crystal, space group, case, method, remark, ionization energy [eV]
orthorhombic SrMg2O3, Immm, (010)-oriented surface, r2SCAN+rVV10, -, 4.45
wurtzite BP, P63mc, (10-10) surface, r2SCAN, -, 5.05
tetragonal BaHgSnTe4, P4/nbm, (100)-oriented surface, r2SCAN+rVV10, -, 5.44
monoclinic Mg3InN3, P2/m, (001)-oriented surface, r2SCAN, -, 4.10
orthorhombic LiScO2, Pnma, (101)-oriented surface, r2SCAN, -, 4.84
rhombohedral AlCrO3, R-3, (01-12)-oriented surface, r2SCAN+U, -, 5.82
Ba2SiTe4, P21/m, (10-1) surface, r2SCAN, -, 4.22
trigonal Sb4As2Te3, P-3m1, (0001)-oriented surface, r2SCAN+D4, -, 4.65
tetragonal MnO, P4_2/mnm, (100)-oriented surface, r2SCAN, -, 4.37
pentahydrite (MgSO4·5H2O), -, (011)-oriented surface, r2SCAN+rVV10, -, 7.07
tetragonal K2MnV2O7, P-42_1m, (001)-oriented surface, r2SCAN+U, -, 3.52
wakefieldite (YVO4), -, (100)-oriented surface, r2SCAN, -, 7.57
monoclinic Ag2TeO3, P2_1/c, (001)-oriented surface, r2SCAN, -, 5.16
tetragonal Hg2AsBr, I-42d, (110)-oriented surface, r2SCAN+rVV10, -, 5.25
As2O3, P-421c, (001) surface, r2SCAN+rVV10, -, 6.41
β-berlinite (AlPO4), -, (10-12)-oriented surface, r2SCAN, -, 7.19
orthorhombic Y3CuTe5, Pbam, (010)-oriented surface, r2SCAN, -, 5.27
monoclinic LiHg2Ni4AlO8, P2/m, (110)-oriented surface, r2SCAN+U, -, 5.52
delafossite CuGaO2, R-3m, (01-12)-oriented surface, r2SCAN, -, 4.92
hexagonal RbAu, P6_3/mmc, (0001)-oriented surface, r2SCAN, -, 1.94
PbGeAs2, I-42d, (102) surface, r2SCAN+rVV10, -, 4.90
hexagonal LiFe3Pt2O9, P6_3/mcm, (0001)-oriented surface, r2SCAN+U, -, 6.33
Li2C2, Immm, (101) surface, r2SCAN, -, 5.72
NaCaAs, F-43m, (110) surface, r2SCAN, -, 3.66
orthorhombic PrH3, Pnnm, (011)-oriented surface, r2SCAN, 4f levels left out, 5.09
tetragonal BaAl2I8, P-4n2, (111)-oriented surface, r2SCAN, -, 5.97
VSCl, C2/m, (100) surface, r2SCAN+rVV10, -, 5.80
hexagonal Y3SiN4F, P6_3mc, (10-10)-oriented surface, r2SCAN, -, 4.06
orthorhombic CrSI, Pmmn, (001)-oriented surface, r2SCAN+rVV10, -, 5.86
AgBiF4, I41/amd, (112) surface, r2SCAN, -, 6.47
Si3N4, Pnma, (100) surface, r2SCAN, -, 5.78
MnFe6In3GaTiO18, Pnn2, (100) surface, r2SCAN+U, -, 5.14